When Ru(C2H5)Cp(CO)2 adsorbed on Ru(10-15) precovered with 1.8 (Cp) per nm² (supercell area of 1.69 nm²) is calculated with rev-vdW-DF2, the shortest bond from adsorbate Ru to surface Ru is 2.66 Å, the smallest bond length between C of the adsorbate and Ru of the surface is 1.96 Å, the smallest bond length between O of the adsorbate and Ru of the surface is 2.29 Å, the longest Ru–C bond in the adsorbed species is 2.30 Å, the longest intra-adsorbate C-C bond length is 1.52 Å and the longest C–O bond in the adsorbed species is 1.23 Å.
When RuCl2 adsorbed on Al/Ru-terminated RuAl(110) is calculated with rev-vdW-DF2, the shortest bond from adsorbate Ru to surface Ru is 2.31 Å, the smallest bond length between Ru of the adsorbate and Al of the surface is 2.41 Å, the smallest bond length between Cl of the adsorbate and Ru of the surface is 2.45 Å, the smallest bond length between Cl of the adsorbate and Al of the surface is 2.84 Å and the longest Ru–Cl bond in the adsorbed species is 2.34 Å.